Computed values

pristine Si(001)(2×1), band of the wag of SiH2 bonded to C and Si (mixed with the rock of CH3 bonded to Si; one mode per cell) at the reacting site after the step SiH3CH3(g) → SiH2CH3* + H* (at the two atoms of one dimer (bare Si and bare Si)), supercell cross-section 2.4 nm² by PBEsol (remark: not checked against measurements; the product may have lower forms) => out-of-plane IR intensity per cell 13 km/mol
α-cristobalite SiO2(101) with a single-silanol density of 4.9 nm⁻², band of the O-H stretch of hydrogen-bonded OH bonded to Si (one mode per cell) at the reacting site after the step O-HfCl3* + H2O → O-HfCl2(OH)* + HCl (earlier: HfCl4 binds at O-H and loses Cl as HCl), supercell cross-section 1.6 nm² by PBEsol (remark: not checked against measurements; the product may have lower forms) => out-of-plane IR intensity per cell 330 km/mol